crystal; symmetry; case; theory; remark; result; experiment
ScSiGe; #63; -; r2SCAN+rVV10; doubtful; DOS within ~0.2 eV of EF 0.345 states/eV per atom; -
WAl₈; #139; -; r2SCAN+rVV10; -; V/N 16 Å3/atom; -
Ir₄Mg₃Si; #139; -; DFT-HSE06; -; "C33 306.4 GPa; C44 112.3 GPa; VRH Poisson's ratio 0.258; longitudinal sound speed in the polycrystalline material 5.142 km/s; vt (polycrystal) 2.936 km/s; Debye temperature from elastic wave velocities 404.2 K"; -
UFe2P2; P4/nmm; +1% biaxial strain in the (001) plane; PBEsol+SOC; -; net magnetization 0.0 μ_B/atom; -
InGa₂TiP₄; #111; with the lattice vectors of InGa₂AlP₄; HLE17; -; "DOS within ~0.2 eV of EF 0.109 states/eV per atom; spin polarization near the Fermi level 100 %; largest atomic spin magnetic moment 0.966 Bohr magnetons"; -
C₄H₁₂F₄O₂Se₂Sn₂; #2; -; HSE06+BSE; -; "lowest direct exciton binding energy 1.559 eV; lowest bright exciton energy 3.411 eV; refractive index n at 589 nm with electron-hole interaction 1.960"; -
Co₄Cu₅Ni; #10; -; DFT-PBEsol; -; V/N 11 Å3/atom; -
beta-cristobalite-type germanium oxide; #122; -; DFT (LDA); -; calculated band gap 3.7 eV; GeO2 (amorphous): optical gap = 5.63 eV